Computed values

[r²SCAN+rVV10] Co₂Se₄Zn [Fd3̄m]: net moment = 0.00 μB/atom
[HSE06] Al2GeTe [I-42d], temperature: 300: lattice thermal conductivity in its best direction at 300 K by the Boltzmann equation in HSE06 = 22.58 W/(m K), mean lattice thermal conductivity with one isotope of each element at 300 K by the Boltzmann equation in HSE06 = 23.46 W/(m K), share of the heat-carrying phonons' scattering that is by four-phonon collisions at 300 K by the Boltzmann equation in HSE06 = 8.8 %, free path beyond which half of the heat is carried at 300 K by the Boltzmann equation in HSE06 = 339.1 nm, lattice thermal conductivity along a at 300 K by the Boltzmann equation in HSE06 = 22.58 W/(m K), lattice thermal conductivity along b at 300 K by the Boltzmann equation in HSE06 = 22.58 W/(m K)
[HSE06] MgO₃V [Cmcm]: free path beyond which half of the heat is carried at 600 K by the Boltzmann equation in HSE06 = 27.6 nm, share of the heat-carrying phonons' scattering that is by four-phonon collisions at 600 K by the Boltzmann equation in HSE06 = 30.2 %
[r2SCAN] H₄Mg₂Pd [Pnma], spin-paired calculation: density = 3.70 g/cm³, cohesive energy = 2.64 eV/atom
[PBEsol] B₆Ni₂Y₃ [Immm]: logarithmic mean energy of the phonons that couple = 36.8 meV, London penetration depth without defects = 58 nm, coherence length without defects = 1089 nm, product of λ and the phonons' mean square energy = 833 meV²
[r2SCAN] (210)-oriented Mo₂ReW surface [Fm3̄m]: work function = 4.05 eV
[r²SCAN+rVV10] (111)-oriented Cs₂S₃Si₂Te₂ surface [P2₁3]: surface energy = 0.17 J/m2
[r²SCANh] Ba₃N₂O₅Ta₂ [Cmc2₁]: calculated least direct gap = 2.52 eV, calculated band gap with spin-orbit coupling = 2.48 eV, density = 7.97 g/cm³, energy above competing phases = -3 meV/atom
[r2SCAN] Nb3O7F [Cm], (010) surface: surface energy = 0.95 J/m2
[HSE06] RbKB24N24(N3)2 [P1]: calculated band gap with spin-orbit coupling = 4.70 eV
[r²SCAN+U] AsLaO₆Ti [P6₃22], temperature: 300: lattice thermal conductivity along c at 300 K by the Boltzmann equation in r2SCAN+U = 7.45 W/(m K)
[r2SCAN] Ag₂PS₃ [P2₁/c]: density = 4.42 g/cm³, energy above competing phases = -9 meV/atom, cohesive energy = 3.27 eV/atom
[r2SCAN] SrZrTeO6 [P312], (0001) surface: surface energy = 0.78 J/m2
[r2SCAN] O₃TcZn [R3c]: volume = 10.6 Å³/atom
[HSE06] double perovskite InO₆SbSr₂: net moment = 0.00 μB/atom
[r2SCAN] (121)-oriented Cu₄Pt surface [I4/m]: work function = 4.98 eV
[phonons at Γ and the response to a field (r²SCAN)] I₂Zr [P6₃/mmc], temperature: 900, bands: hse06, carriers: holes, doping: 19: static permittivity, as AMSET was given it = 10.9, polar phonon's effective energy = 28 meV
[HSE06, on the structure from r²SCAN+U] Cr2O3 [R-3c]: electronic permittivity in HSE06 = 5.26; vs lab value: electronic permittivity = 6.5 (square of refractive index)
[r2SCAN] inverse spinel Al₂MgO₄ [P4₁22]: lattice thermal conductivity along a at 300 K by the Boltzmann equation in r2SCAN = 45.52 W/(m K), lattice thermal conductivity along b at 300 K by the Boltzmann equation in r2SCAN = 45.52 W/(m K), lattice thermal conductivity along c at 300 K by the Boltzmann equation in r2SCAN = 47.70 W/(m K), free path beyond which half of the heat is carried at 300 K by the Boltzmann equation in r2SCAN = 131.0 nm, mean lattice thermal conductivity with one isotope of each element at 300 K by the Boltzmann equation in r2SCAN = 46.99 W/(m K), share of the heat-carrying phonons' scattering that is by four-phonon collisions at 300 K by the Boltzmann equation in r2SCAN = 2.0 %; vs lab value: Al2MgO4 (Fd-3m): thermal conductivity = 15 W/(m K) (ceramic); Al2MgO4 (spinel, Fd-3m): thermal conductivity = 14.6 W/(m K) (298 K)
[PBEsol, with the gap widened to HSE06's] GaAlP2 [P63mc], carriers: holes: electronic permittivity with the gap widened to HSE06's = 8.6, static permittivity with the gap widened to HSE06's = 10.8
[DD-r²SCANH] SmHgW2O8 [P-1] (remark: 4f levels left out): excess of the least direct gap over the band gap by DD-r2SCANH = 0.33 eV
[r²SCAN+rVV10] SrCa3Sb4S8F4 [P1]: energy of formation = -1.96 eV/atom
[Boltzmann equation in r²SCAN] Br₃Tl [Cccm], temperature: 300: mean lattice thermal conductivity at 300 K by the Boltzmann equation in r2SCAN = 0.40 W/(m K), lattice thermal conductivity in its worst direction at 300 K by the Boltzmann equation in r2SCAN = 0.30 W/(m K), ratio of the best direction's lattice thermal conductivity to the worst's at 300 K by the Boltzmann equation in r2SCAN = 1.64, mean width of the phonons, as a share of their frequency, in r2SCAN at 300 K = 7.1 %
[PBEsol] Al₂Co [Fm3̄m]: energy of formation = -0.28 eV/atom